Computed values

formula; space group; method; result; expt.
Nd4Cd15S21; P31m; r²SCAN; "mass density 4.63 g cm⁻³; decomposition energy ΔEd (compound minus competing phases) 34 meV atom⁻¹"; -
Cu2ZrTe3; C2/m, monoclinic; r2SCAN+rVV10; "mass density 6.70 g cm⁻³; decomposition energy ΔEd (compound minus competing phases) -35 meV atom⁻¹; E_coh per atom 4.22 eV per atom"; -
CsGa3F9; P6/mmm, hexagonal; r²SCAN; "mass density 4.51 g cm⁻³; decomposition energy ΔEd (compound minus competing phases) 108 meV atom⁻¹; E_coh per atom 4.09 eV per atom; density of states at the Fermi level 0.06 per eV per atom"; -
PdF2-type NiF2; Pa-3, cubic; r2SCAN+U; "mass density 5.28 g cm⁻³; decomposition energy ΔEd (compound minus competing phases) 41 meV atom⁻¹"; NiF2 (P42/mnm): density 4.7 g/cm³ (298 K)
hexagonal Laves phase ScOs2; -; r²SCAN; "mass density 14.26 g cm⁻³; decomposition energy ΔEd (compound minus competing phases) -181 meV atom⁻¹; E_coh per atom 7.18 eV per atom; density of states at the Fermi level 0.88 per eV per atom"; -
orthorhombic GeSe; -; r2SCAN+D4; "mass density 5.25 g cm⁻³; decomposition energy ΔEd (compound minus competing phases) 18 meV atom⁻¹"; density 5.6 g/cm³
Na3SbTe3; P213; r2SCAN+rVV10; "mass density 4.40 g cm⁻³; decomposition energy ΔEd (compound minus competing phases) 9 meV atom⁻¹; E_coh per atom 2.73 eV per atom"; -
KBaFeWO5F; Imm2, orthorhombic; r2SCAN+U; "mass density 6.33 g cm⁻³; decomposition energy ΔEd (compound minus competing phases) 29 meV atom⁻¹"; -
Ag2Te3; Fdd2; r2SCAN+rVV10; "mass density 7.53 g cm⁻³; decomposition energy ΔEd (compound minus competing phases) 109 meV atom⁻¹; E_coh per atom 2.71 eV per atom; density of states at the Fermi level 0.37 per eV per atom"; -
ordered W0.75Mo0.25S2; P-6m2, hexagonal; r2SCAN+rVV10; "mass density 6.91 g cm⁻³; decomposition energy ΔEd (compound minus competing phases) 0 meV atom⁻¹; E_coh per atom 5.59 eV per atom"; -
HfTe; P4/nmm, tetragonal; r2SCAN+rVV10; "mass density 10.27 g cm⁻³; decomposition energy ΔEd (compound minus competing phases) 12 meV atom⁻¹; E_coh per atom 5.40 eV per atom; density of states at the Fermi level 0.56 per eV per atom"; -
TiVC2; P4/mmm, tetragonal; r²SCAN; "mass density 5.38 g cm⁻³; E_coh per atom 6.89 eV per atom; density of states at the Fermi level 0.40 per eV per atom"; -
Sc4O5F2; I4cm; r²SCAN; "mass density 3.88 g cm⁻³; decomposition energy ΔEd (compound minus competing phases) 59 meV atom⁻¹; E_coh per atom 6.83 eV per atom"; -
RhO2; Pbcn, orthorhombic; r2SCAN+rVV10; "mass density 7.33 g cm⁻³; decomposition energy ΔEd (compound minus competing phases) 43 meV atom⁻¹; E_coh per atom 4.80 eV per atom; density of states at the Fermi level 0.20 per eV per atom"; RhO2 (tetragonal, P42/mnm): density 7.2 g/cm³ (298 K)
monoclinic TiO; C2/m, monoclinic; r2SCAN+U; mass density 4.77 g cm⁻³; density 4.93 g/cm³ (α, monoclinic, theoretical density)
NbMnFeCo; F-43m, cubic; r²SCAN; "mass density 8.37 g cm⁻³; decomposition energy ΔEd (compound minus competing phases) 94 meV atom⁻¹; E_coh per atom 4.82 eV per atom; density of states at the Fermi level 0.48 per eV per atom"; -
α-MnS; -; r2SCAN+rVV10; "mass density 4.24 g cm⁻³; decomposition energy ΔEd (compound minus competing phases) 13 meV atom⁻¹; E_coh per atom 4.36 eV per atom"; density 4 g/cm³ (green form), cohesive energy 773.7 kJ/mol (enthalpy of atomisation at 298 K)
InSnBi; P63/mmc, hexagonal; r2SCAN+rVV10; "mass density 8.56 g cm⁻³; E_coh per atom 2.85 eV per atom; density of states at the Fermi level 0.449 per eV per atom"; -
Na2PdH4; P4/mmm, tetragonal; r2SCAN+rVV10; "mass density 2.97 g cm⁻³; decomposition energy ΔEd (compound minus competing phases) -8 meV atom⁻¹; E_coh per atom 2.60 eV per atom"; -
TaSiP; P4/nmm, tetragonal; r²SCAN; "mass density 8.81 g cm⁻³; decomposition energy ΔEd (compound minus competing phases) 28 meV atom⁻¹; E_coh per atom 5.99 eV per atom; density of states at the Fermi level 0.23 per eV per atom"; -
NaGaTe2; Cmc21; r²SCAN; "mass density 4.47 g cm⁻³; decomposition energy ΔEd (compound minus competing phases) 30 meV atom⁻¹; E_coh per atom 2.81 eV per atom"; -
TeSeO4; P42/n, tetragonal; r2SCAN+D4; mass density 4.90 g cm⁻³; TeSeO4 (Cc): density 4.927 g/cm³ (X-ray diffraction)
LiPt3O6; Cmmm, orthorhombic; r²SCAN; "mass density 10.16 g cm⁻³; E_coh per atom 4.43 eV per atom; density of states at the Fermi level 0.194 per eV per atom"; -
KGaO2; Pna21, orthorhombic; r²SCAN; "mass density 3.82 g cm⁻³; decomposition energy ΔEd (compound minus competing phases) 10 meV atom⁻¹; E_coh per atom 4.38 eV per atom"; KGaO2 (Pbca): density 3.78 g/cm³